Calculations on tetragonal Al2Co(0 0 1) [I4/mmm, tetragonal] (16.6 Å thin film) with r2SCAN yield a density of states N(E) averaged over approximately EF ± 0.2 eV of 0.643 states/eV per atom.
Calculations on SrPd2As2 [I4/mmm] with WC yield a density of states N(E) averaged over approximately EF ± 0.4 eV of 0.416 states/eV per atom.
Calculations on hexagonal ZrN(10-10) [P63/mmc, hexagonal] (8.2 Å thin film) with LDA yield a specific surface energy of 2.56 J/m².
With PBEsol, we obtain for a neutral missing zirconium atom (6-fold site) in trigonal WZrN2 [P3, trigonal] (36-atom cell, chemical potentials of the pure elements) an E_f of 4.43 eV.